First-principles data

clean Ru(0001) single-crystal surface, ordered monolayer of the phosphonic acid C4H11O3P (R-PO(OH)2 → RPO3H* + ½ H2, R = butyl), 3.97 molecules/nm², 1 per cell; optB88-vdW on rev-vdW-DF2 geometries (remark: not checked against measurements); reaction energy per molecule (from the uncoated surface and the gas, negative if favourable) -2.50 eV